Simulation summary

Crystal, Symmetry, Case, experimental value, Functional, Remark, Result
Br1 Cl3 Co4 Se4, "P1, No. 1", -, -, SCAN+rVV10, doubtful, effective mass of electrons 0.73 m₀
B1 Nb1 Ni1, "P-62m, No. 189", "Fe dopant on a Ni site (Fe_Ni), 1 out of 9", -, HSE06, -, density of electronic states g(E) within roughly 0.4 eV on either side of the Fermi level 0.298 states/eV per atom; spin polarisation near the Fermi level -2.17 %; total spin magnetic moment of the cell 2.026 μB; highest spin moment of any atom 2.494 μB
Cr1 V3 (110) surface, "P4/mmm, No. 123", 8.2 Å thick layer, -, r²SCAN, -, mean distance to the closest neighbouring atom 2.423 Å; slab thickness between the outermost nuclei 5.993 Å; closest atom–atom distance 2.396 Å
Sb2 Sn1 Sr2, "P4/mbm, No. 127", "neutral interstitial H (H_i), periodic cell with 30 atoms", -, SCAN, -, density of electronic states g(E) within roughly 0.4 eV on either side of the Fermi level 0.456 states/eV per atom
calcium titanium oxide (10-11) surface, "R-3, No. 148", 17.4 Å thick layer, -, GGA-PBEsol, -, ionization potential (IP) 5.0 eV
Cu2 In1 Rh1, "I-4m2, No. 119", -, -, r²SCAN, -, cell volume per atom 14 Å3/atom
Ge1 Te6 Ti1, "C2/m, No. 12", "isolated sheet, 1L", -, rev-vdW-DF2, -, E_vac − E_CBM 4.6 eV
Li1 O3 Ru1 (11-20) surface, "R-3c, No. 167", 5.1 Å thick layer, -, HSE06, -, WF 5.7 eV
Nb1 Ni2 Ti1 Zn2, -, "slab cut parallel to the (10-10) plane, t ≈ 15 Å, outermost Ni atoms replaced with Pt", -, r²SCAN, -, density of electronic states g(E) within roughly 0.2 eV on either side of the Fermi level 0.649 states/eV per atom
Sn2Pb3STe4, Imm2, -, -, r²SCAN, -, formation energy from the elements -0.4 eV atom⁻¹
Na3InCl6, R3, "Mg substituting for Na (site 3 of 3), 1 in 9", -, r2SCAN+SOC, -, calculated largest gap near EF 2.457 eV; calculated E_LUMO − E_HOMO 0.708 eV
calcium iridate, "P6322, No. 182", -, -, OFR2, -, density of electronic states g(E) within roughly 0.4 eV on either side of the Fermi level 0.468 states/eV per atom
Cd1 Mg3 Se6 Zn2, "Cm, No. 8", "neutral Cd-on-Zn antisite defect (Cd_Zn) (site 2 of 2), periodic cell with 36 atoms", -, r²SCAN, -, average outward displacement of the defect's nearest neighbors 0.156 Å; maximum atomic displacement in the host lattice 0.168 Å
Ga3 N2 P1 (11-20) surface, "P3m1, No. 156", 8.5 Å thick layer, -, HSE06, -, ionization potential (IP) 5.3 eV
beta-CuCNS, "R3m, No. 160", "I dopant on a S site (I_S), 1 out of 8", "CuCNS (β, R3m): optical gap = 3.6 eV (p-type, absorption edge at 345 nm, diffuse reflectance)", optB88-vdW, doubtful, calculated largest gap near EF 1.707 eV
Pt3 Ta5, "Cmmm, No. 65", -, -, MACE-MPA-0 (machine-learned potential), -, formation energy from the elements -0.5 eV atom⁻¹
Cu7 Sn1, "Fm-3m, No. 225", "neutral Cu-on-Sn antisite defect (Cu_Sn), periodic cell with 32 atoms", -, r²SCAN, -, density of electronic states g(E) within roughly 0.4 eV on either side of the Fermi level 0.281 states/eV per atom
Al2 Pd1, "Fm-3m, No. 225", "Pb dopant on an Al site (Pb_Al), 1 out of 32", -, HSE06, doubtful, substitution energy E_sub 1.2 eV
Ge2 Mg1 Ru2, "I4/mmm, No. 139", -, -, WC, -, density of electronic states g(E) within roughly 0.4 eV on either side of the Fermi level 0.380 states/eV per atom
Ag1 Hf1 Zr1 (110) surface, "I4mm, No. 107", 4.5 Å thick layer, -, HSE06, -, density of electronic states g(E) within roughly 0.2 eV on either side of the Fermi level 1.135 states/eV per atom
Li2PbO3, -, "(010) film, about 14 Å thick, with Zr for the outermost Pb", -, HISS+SOC, -, E_vac − E_CBM 4.5 eV
Ti2Pt, -, "(100) film, about 8 Å thick, with Cu for the outermost Pt", -, HISS, -, WF 3.4 eV
Zr6RhBi2, P-62m, "Ag substituting for Bi, 1 in 6", -, GGA-PBEsol, -, density of electronic states g(E) within roughly 0.4 eV on either side of the Fermi level 0.952 states/eV per atom
Cu3 Ga2 Y1, "Cmmm, No. 65", "Ag dopant on a Cu site (Ag_Cu) (8-fold site), 1 out of 18", -, OFR2, -, density of electronic states g(E) within roughly 0.4 eV on either side of the Fermi level 0.370 states/eV per atom